Simulation summary

When TaVN2 (P3m1) (biaxially strained by -2% in the (0001) plane) is calculated with LDA, the mean density of states in a window of roughly ±0.2 eV centred on EF is 0.376 states/eV per atom and the avg. Fermi velocity vF is 2.414 10⁵ m/s. When Cu2ZrP2 (P-3m1) (uniaxial [0001] strain of +2.4%) is calculated with PBEsol, the mean density of states in a window of roughly ±0.2 eV centred on EF is 0.159 states/eV per atom and the total energy per atom referenced to zero strain is 4.976 meV per atom. We ran r²SCAN on AlCu (P4/mmm) (biaxially strained by +1% in the (110) plane) and found that its mean density of states in a window of roughly ±0.2 eV centred on EF is 0.289 states/eV per atom, its avg. Fermi velocity vF is 9.471 10⁵ m/s, its total energy per atom referenced to zero strain is 2.304 meV per atom and its direction-averaged in-plane stress σip (positive for tension) is 2.772 GPa. We ran r2SCAN+rVV10 on VWP2Cl2 (P-6m2) (remark: doubtful: the k-mesh, or the interpolation on it, may be too coarse) and found that its mean density of states in a window of roughly ±0.2 eV centred on EF is 0.657 states/eV per atom. When PbSrRu2O6 (Fm-3m) (at a pressure of 6 GPa) is calculated with PBEsol (remark: doubtful: the k-mesh, or the interpolation on it, may be too coarse), the mean density of states in a window of roughly ±0.2 eV centred on EF is 0.513 states/eV per atom and the maximum atom-resolved spin moment is 1.082 μB. We ran PBEsol on LaMnZn2 (P4/mmm) (-2% uniaxial strain along [100]) and found that its mean density of states in a window of roughly ±0.2 eV centred on EF is 0.776 states/eV per atom, its spin polarisation near the Fermi level is -9.91 %, its maximum atom-resolved spin moment is 3.315 μB, its total energy per atom referenced to zero strain is 0.632 meV per atom and its σ_uniaxial (tensile > 0) is -0.533 GPa. When NbWS3Se (P3m1) (biaxially strained by -1% in the (0001) plane) is calculated with PBE+D3(BJ), the mean density of states in a window of roughly ±0.2 eV centred on EF is 0.456 states/eV per atom, the total energy per atom referenced to zero strain is 3.355 meV per atom and the direction-averaged in-plane stress σip (positive for tension) is -2.613 GPa. We ran LDA on Nb2CP (Pmc21) (at a pressure of 4.5 GPa) and found that its mean density of states in a window of roughly ±0.2 eV centred on EF is 0.542 states/eV per atom.